{"compound": "CaI2", "system": "sheet", "method": "r²SCAN", "E_vac − E_CBM [eV]": 2.7}
{"compound": "GeInSbTe4", "system": "two-dimensional (2D) nanosheet, same cell size and shape as GeBiSbTe4", "method": "HSE", "remark": "doubtful", "E_vac − E_CBM [eV]": 4.8}